First-principles data

| Compound | Space group | Case | Theory | Remark | Result |
|---|---|---|---|---|---|
| orthorhombic C4 Co1 Sc3 | Immm | under biaxial strain of +4.5% in the (001) plane | GGA-PBEsol | - | longest Co–X distance (X = first-shell neighbor) 2.067 Å; strain perpendicular to the (001) plane -2.467 % |
| orthorhombic Co5 Ir1 | Amm2 | under biaxial strain of +2% in the (100) plane | GGA-PBE | - | longest Co–X distance (X = first-shell neighbor) 2.704 Å; strain perpendicular to the (100) plane -1.345 % |
| orthorhombic Co1 Ni2 Si6 | Immm | under uniaxial strain of -1.5% in the [100] direction | GGA-PBEsol | - | longest Co–X distance (X = first-shell neighbor) 2.296 Å; average strain perpendicular to the loading direction 0.444 % |
| orthorhombic Al4 Co2 Mo1 W1 | Pmm2 | under biaxial strain of -0.5% in the (001) plane | GGA-PBE | not the ground state | longest Co–X distance (X = first-shell neighbor) 2.950 Å; strain perpendicular to the (001) plane 0.472 % |
| orthorhombic Co1 Mn1 Ni2 | Pmmm | under uniaxial strain of +1% in the [001] direction | GGA-PBEsol | - | longest Co–X distance (X = first-shell neighbor) 2.495 Å; average strain perpendicular to the loading direction -0.239 % |
| orthorhombic B4 Co1 Lu2 Ru5 | Cmmm | - | GGA-PBEsol | - | longest Co–X distance (X = first-shell neighbor) 2.099 Å |
| orthorhombic Al1 Co2 Cu2 | Imm2 | under uniaxial strain of -0.5% in the [100] direction | GGA-PBEsol | - | longest Co–X distance (X = first-shell neighbor) 2.718 Å |
| Co3NiSi8 | Cmmm | +0.5% biaxial strain in the (001) plane | DFT-LDA | - | longest Co–X distance (X = first-shell neighbor) 2.305 Å; strain perpendicular to the (001) plane -0.428 % |
| orthorhombic As1 Co1 Ni1 P1 | Pmm2 | external pressure of 4 GPa | r²SCAN | - | longest Co–X distance (X = first-shell neighbor) 2.557 Å; volume strain ε_V -2.133 % |
| orthorhombic Co1 Ge2 Ni1 | Pmc2₁ | under uniaxial strain of -0.5% in the [010] direction | DFT-LDA | - | longest Co–X distance (X = first-shell neighbor) 2.802 Å; average strain perpendicular to the loading direction 0.164 % |
| monoclinic Co2 O4 Pd1 Pt1 | C2/m | under biaxial strain of +1.5% in the (100) plane | GGA-PBEsol | - | longest Co–X distance (X = first-shell neighbor) 1.901 Å; strain perpendicular to the (100) plane -0.804 % |
| orthorhombic Co3 Rh1 Ru4 | Pmm2 | under biaxial strain of -2% in the (001) plane | GGA-PBEsol | - | longest Co–X distance (X = first-shell neighbor) 2.673 Å; strain perpendicular to the (001) plane 1.556 % |
| orthorhombic Co3 La2 | Cmce | under biaxial strain of +1% in the (001) plane | GGA-PBE | - | longest Co–X distance (X = first-shell neighbor) 2.449 Å; strain perpendicular to the (001) plane -1.816 % |